hydrogenated amorphous silicon carbide (a-SiC:H, 42 at.% H, Si₄₀C₄₄H₆₀ cell), reaction Si-CH3 + CH3OH → Si-OCH3 + CH4 of one molecule with one Si-CH3 bond, one 1.87 Å Si–C bond chosen for a low transition state, attacked Si bonded to 1 H and 3 C, leaving C bonded to 3 H and 1 Si at 107°, 112° and 114° to the bond; PBE0-D3(BJ) on r2SCAN+rVV10 geometries (remark: barely checked against measurements; the glass is a bond-switching model; probably about 0.2 eV too low, to judge by coupled cluster on molecules); transition-state energy relative to the gas-phase molecule and pristine glass 1.74 eV; ΔE‡ relative to the molecule's lowest minimum beside the bond 1.86 eV
α-quartz SiO₂(0001) with a silanol number of 9.7 OH/nm² (all geminal), etch step (*O)2SiCl2 + HCl(g) + H2O(g) → (*O)SiCl3 + *OH + H2O(g) (HCl breaking the Si-O back bond, with H2O as the proton's relay), 1.44 nm² surface cell; HSE06-D3(BJ)//r2SCAN+rVV10 (remark: r2SCAN+rVV10 missed its lab check on barriers; a lower path may exist); transition-state energy relative to the separated reactants 1.23 eV; reverse activation barrier with respect to the adsorbed final state 1.21 eV